[DFT (r2SCAN)] non-crystalline Ga-Zn oxide of metal composition Ga:Zn = 5:1, Ga atom (bonded to 4 O; 3.05 Å from the defect) at an O vacancy with two H 2.7 and 4.2 Å away (charge +2; as one H on metal and a hydroxyl; the missing O was bonded to 3 Ga; the metals nearest to the vacant site are Ga at 2.0 Å, Ga at 2.1 Å, Ga at 2.4 Å, Ga at 2.8 Å and Ga at 3.4 Å) (remark: such values missed their lab check; a learned potential made the glass; the sign means little, as η is near 1): ⁷¹Ga quadrupole coupling constant (C_Q) = -22.1 MHz, asymmetry parameter η of the electric field gradient tensor = 0.95
[DFT (r2SCAN)] non-crystalline In-Ga oxide of metal composition In:Ga = 1:5, Ga atom (bonded to 5 O; 3.53 Å from the defect) at an O vacancy (charge 0; the missing O was bonded to 1 In and 2 Ga; nearest metals In at 1.8 Å, Ga at 1.8 Å, Ga at 3.0 Å, Ga at 3.1 Å and Ga at 3.5 Å) (remark: such values missed their lab check; a learned potential made the glass): ⁷¹Ga quadrupole coupling constant (C_Q) = 10.2 MHz, asymmetry parameter η of the electric field gradient tensor = 0.54